Calculated properties

compound  system  method  remark  lasting ΔE: relaxed slab with Ar and whatever it lost, at rest, minus pristine slab and free Ar [eV]
H-terminated Si(111) with 5.2 H per nm² replaced by F  one impact of a neutral 50 eV Ar atom, θ$_i$ = 0°, b = 1.28 Å from F at +1.6 Å and 1.25 Å from Si at −0.1 Å relative to the top, T$_{slab}$ = 0 K  r2SCAN  not checked against measurements; a longer run might end differently; one trajectory, not a mean  11.60